DFT results

Q: What does r²SCAN+rVV10 give for monoclinic C$_{14}$H$_{15}$BrN$_{2}$O$_{4}$ [P2$_{1}$]?
A: The number of 2p electrons per carbon atom in filled states is 2.7, the occupied C 2p band center relative to the valence band maximum is -4.90 eV, the number of 1s electrons per hydrogen atom in filled states is 0.7, the occupied H 1s band center relative to the valence band maximum is -5.21 eV, the number of 2p electrons per oxygen atom in filled states is 4.5 and the occupied O 2p band center relative to the valence band maximum is -4.27 eV.

Q: What does r2SCAN give for monoclinic Sc$_{5}$NpN$_{6}$ [C2/m]?
A: The number of 3d electrons per scandium atom in filled states is 1.4, the Sc 3d-band center vs. E$_{F}$ (occupied states) is -3.56 eV, the number of 6d electrons per neptunium atom in filled states is 1.9, the Np 6d-band center vs. E$_{F}$ (occupied states) is -4.34 eV, the number of 5f electrons per neptunium atom in filled states is 3.8 and the Np 5f-band center vs. E$_{F}$ (occupied states) is -1.48 eV.